Calculated properties

| crystal | case | functional | atomic-sphere-projected spin magnetic moment of the silicon at 56.91 fs into the trajectory [Bohr magnetons] | atomic-sphere-projected spin magnetic moment of the silicon at 67.41 fs into the trajectory [Bohr magnetons] | atomic-sphere-projected spin magnetic moment of the silicon at 80.35 fs into the trajectory [Bohr magnetons] | atomic-sphere-projected spin magnetic moment of the silicon at 95.35 fs into the trajectory [Bohr magnetons] | atomic-sphere-projected spin magnetic moment of the silicon at 109.57 fs into the trajectory [Bohr magnetons] |
|---|---|---|---|---|---|---|---|
| Si(100)-(2×1), with one NH2 and one H on each dimer, and every NH2 on the same side of the row | recoil ejection of Si from the surface, kick along the outward normal to the Si atom, which has 4 Si-Si bonds to the surface and lies 3.49 Å below the highest atom, 1.18 nm² cell at 0 K, one trajectory after a recoil of 13.48 eV | r2SCAN molecular dynamics | 0.37 | 0.44 | 0.50 | 0.52 | 0.56 |